Simulation summary

Crystal; Space group; Theory; Result
W4Cr5; I4/mmm; r2SCAN; states at the Fermi level 0.27 per eV per atom
ZrMn₂BC; No. 63; r2SCAN; "log moment slope with log volume 2.71; hydrostatic bulk modulus 189 GPa"
TlPd₂Se₃; No. 164; r2SCAN; "electron density of states mass 0.52 m_e; effective density of conduction states at 300 K 9.4e+18 per cm³; distance to the next conduction band 0.48 eV; hole mass 0.40 m_e; hole density of states mass 0.86 m_e; effective density of valence states at 300 K 2e+19 per cm³"
YbGa₄; No. 12; r2SCAN; "unscreened plasma energy of free electrons 3.52 eV; least unscreened plasma energy over polarisations 2.38 eV; lowest plasmon 13.64 eV; sunlight absorbed by an opaque piece 36 %; daylight through a 10 nm film 15 %; width of hyperbolic range 0.00 eV"
MoH₂Br₆; No. 2; r²SCAN+U+rVV10 shifted to the HSE06 gap; "refractive index at 589 nm (at 36° from c) 2.15; refractive index at 589 nm (at 38° from b) 2.06; refractive index at 589 nm (at 23° from a) 2.09"
La₂ZnScS₅; No. 36; r2SCAN; "electrons per atom (filled shells, S 3p) 4.8; band centre from the Fermi level (filled shells, S 3p) -4.66 eV"
Cs₂KMn₂Br₇; No. 139; r²SCAN+U+rVV10; mean electron effective mass 0.43 m_e
NaTl2MnBr6; P-1; r²SCAN+U+rVV10; mean electron effective mass 3.00 m_e
C₁₆H₁₄O₄S; No. 2; r²SCAN+rVV10 shifted to the HSE06 gap; "onset of direct absorption at 1 per μm 3.97 eV; computed onset above band gap 0.04 eV; onset of direct absorption at 10 per μm 4.32 eV; direct absorption at 589 nm 0.00 per μm; efficiency of an ideal solar cell 0.5 μm thick by direct absorption 0.0 %"
Hf4CoCu; P4/mmm; r2SCAN; net magnetic moment 0.20 μB/atom
Sr₂RuGa₂; No. 12; r2SCAN; "shear modulus 20.7 GPa; Young's modulus 52.7 GPa; Poisson ratio 0.27; density 5.35 g/cm³; hydrostatic bulk modulus 36.9 GPa; universal anisotropy index 0.62"
SrLaPt₂As₂; No. 164; r2SCAN; "nearest neighbours (Pt–As) 2.49 Å; nearest neighbours (La–Pt) 3.24 Å; nearest neighbours (Sr–As) 3.33 Å"
InMo2O7F; P2/c; r2SCAN; "mean Bader basin volume (In) 10.9 Å³; mean Bader basin volume (Mo) 9.3 Å³; mean Bader basin volume (O) 14.4 Å³; mean Bader basin volume (F) 16.0 Å³"
CsPuGeS3; P21/m; r²SCAN+rVV10 shifted to the HSE06 gap; "refractive index at long wavelengths 2.45; electronic permittivity 5.98; refractive index at 589 nm 2.65; birefringence at long wavelengths 0.487; birefringence at 589 nm 0.768; onset of direct absorption at 1 per μm 1.61 eV"
KMoSbO₅; No. 14; r2SCAN; "electron mass (along b) 1.9 m_e; electron mass (along c) 5.6 m_e"
YbNiIn2; Cmcm; r2SCAN; "shear modulus 34.2 GPa; Young's modulus 88.8 GPa; Poisson ratio 0.30; density 9.24 g/cm³; hydrostatic bulk modulus 73.0 GPa; universal anisotropy index 0.88"
NiIrSi₂; No. 26; r2SCAN; resistivity times mean free path along worst axis 37.9 ×10⁻¹⁶ Ω m²
C₁₀H₆F₄O₄; No. 14; HSE06; computed band gap 4.01 eV
Ti6Rh5Pt; Immm; r2SCAN; resistivity times mean free path along worst axis 13.2 ×10⁻¹⁶ Ω m²
Ba4Mg(CN2)4F2; P21/c; r2SCAN; "hole mass (at 3° from [10−1]) 1.6 m_e; hole mass (at 3° from [101]) 2.8 m_e; hole mass (along b) 3.1 m_e"
Cu₃PdBr₈; No. 12; HSE06; computed least direct gap 1.91 eV
Li₃Rh₂NpSe₆; No. 12; HSE06; computed least direct gap 1.35 eV
C₁₆H₁₅N₃; No. 2; r²SCAN+rVV10 shifted to the HSE06 gap; "onset of direct absorption at 1 per μm 3.03 eV; computed onset above band gap 0.00 eV; onset of direct absorption at 10 per μm 3.30 eV; direct absorption at 589 nm 0.00 per μm; efficiency of an ideal solar cell 0.5 μm thick by direct absorption 4.3 %"
TlCaVCl₆; No. 149; r²SCAN+U+rVV10; "mean Bader charge (Tl) 0.80 e; mean Bader charge (Ca) 1.60 e; mean Bader charge (V) 1.80 e; mean Bader charge (Cl) -0.70 e"